Calculated properties

[r2SCAN meta-GGA] Ag2SiSe3 (space group Cm): lattice constant a = 7.411 Å, lattice constant b = 12.08 Å, lattice parameter c = 3.882 Å, theoretical density = 5.395 g cm⁻³, average nearest-neighbor distance = 2.399 Å, Se–neighbour distance averaged over the 4 closest atoms = 2.543 Å
[HISS] Ti5PtZn2 (space group I4/mmm), (100) surface, 7.6 Å film: electron work function = 4.01 eV